a Ge vacancy near the interface of SiO2 on Si0.5Ge0.5(001) strained to Si, 2.0 Å into the Si0.5Ge0.5 from interface 2, at a site bonded to 1 Ge + 3 Si by HSE06 (remark: one site in one model; one charge is only metastable; the defect moves or rebonds away from this site; includes a wider rearrangement of the stack; its rebonding leaves an atom further out short of a bond; not converged with the cell's size; this method missed its lab check) => ε(0/-3) − E_VBM, Si0.5Ge0.5 0.84 eV, thermodynamic transition level (0/-3), energy below the conduction band edge of Si0.5Ge0.5 -0.10 eV, Fermi level above the amorphous SiO2 VBM at which charge states 0 and -3 have equal formation energy 5.52 eV, depth of the (0/-3) defect level below the conduction band edge of amorphous SiO2 1.96 eV